Simulation summary

ZnAlNO in Pmc2₁, As_O, 1 in 8 / DD-RSH-CAM (remark: doubtful) / calculated largest gap near E_F: 1.840 eV
CuTa₂O₆(100) surface in P1̄, 10.9 Å film / r2SCAN+rVV10 (remark: not the ground state) / magnetization M: 0.1 Bohr magnetons per atom
PtAu₃(110) surface in P4/mmm, 6.1 Å film / DFT (r2SCAN) / mean nearest-neighbour (NN) spacing: 2.807 angstrom / film thickness (nucleus to nucleus): 4.173 angstrom / minimum distance between any two atoms: 2.750 angstrom
SrSeO₃(100) surface in Pnma, 6.2 Å film / DFT (LDA) / calculated bandgap: 4.5 eV
Ti4FeRh in P4/mmm, (110) surface, 4.2 Å film / r2SCAN+rVV10 / surface energy σ: 2.4 J m-2
Rb2PBr5, (100) film, about 12 Å thick (on the ordered crystal's own axes) / DFT (LDA) / electron affinity χ: 3.7 eV
HfTa3Si2 in Fmm2, (110) surface, 6.6 Å film / r2SCAN+SOC / electronic density of states near the Fermi level (within about 0.2 eV): 0.819 states/eV per atom
Mn₂FeSn₃ in Cmmm, Al_Sn (site 1 of 2), 1 in 18 / hybrid DFT (HSE06) / electronic density of states near the Fermi level (within about 0.4 eV): 0.320 states/eV per atom / spin polarization near E_F: 4.64 % / total magnetization of the cell: 61.22 Bohr magnetons / largest on-site spin moment: 4.098 Bohr magnetons